DFT results

- BaHSI (R3m): r²SCAN+rVV10 maximum electromechanical coupling coefficient k_t² 3.1 %, d33,max 11.8 pC/N, piezoelectric coefficient e33 along the direction of its maximum 0.20 C/m2, g33,max 198.9 mV m/N, hydrostatic piezoelectric coefficient dh 11.0 pC/N, largest shear component of the piezoelectric tensor dij 19.6 pC/N